Crystal & Space group & Case & Theory & Result \\
\hline
H1 O3 Rb1 Se1 & No. 2 & - & r2SCAN & modulus of rigidity 13 GPa; Young's modulus E 32 GPa \\
Ga2 Mn6 Sn4 Tm1 & No. 191 & - & r2SCAN & modulus of rigidity 55 GPa; Young's modulus E 131 GPa \\
Sr10O(PO4)6 & P3 & - & diffusion Monte Carlo on cohesion (with LDA's fixed nodes) & cohesive energy E_coh from diffusion quantum Monte Carlo 5.70 eV atom⁻¹ \\
Ba3 Ni1 O4 & No. 148 & (0001) face & r2SCAN+U & E_surf 0.54 J/m² \\
C6 F8 & No. 14 & - & r2SCAN+D4 & calculated band gap 3.36 eV \\
CaRh & Pm-3m & double counting: fixed, bands: pbesol, kelvin: 600 & PBEsol+DMFT at 600 K with a fixed double counting, paramagnetic & paramagnetic DMFT band gap 0.0 eV; DMFT quasiparticle mass enhancement m*/mb 1.20; DMFT Sommerfeld coefficient Cel/T per formula unit 3.2 mJ/(mol K²); largest PM-state long-lived site magnetic moment along one axis calculated with DMFT 0.10 Bohr magnetons; maximum root-mean-square z component of the instantaneous local moment in DMFT 0.97 Bohr magnetons \\
Ge1 Sc1 Se3 & No. 36 & - & r2SCAN & net magnetic moment μ 0.00 Bohr magnetons per atom \\
Al1 Ni3 O6 & No. 164 & - & r2SCAN+DMFT at 600 K & magnetic-ion contribution to the states at the poorer edge of that gap 0.00 % \\
Fe2 H6 La1 & No. 191 & - & r2SCAN & ρ_calc 5.41 g cm⁻³; ΔE vs. competing phases -17 meV atom⁻¹; cohesive energy 3.38 eV atom⁻¹; N(EF) 0.10 per eV per atom \\
MnP-type CoP & - & - & r2SCAN & maximum local magnetic moment 0.31 Bohr magnetons; μ0M 0.15 T; magnitude of the spin polarisation P at the Fermi energy 53 %; energy of the lowest non-ferromagnetic order relative to the ferromagnetic state 7 meV per magnetic atom \\
ilmenite-type NiTiO3 & - & - & r2SCAN & modulus of rigidity 92 GPa; Young's modulus E 239 GPa \\
Ca3 Li1 O6 Os1 & No. 167 & - & r2SCAN & formation energy from the elements -2.52 eV atom⁻¹ \\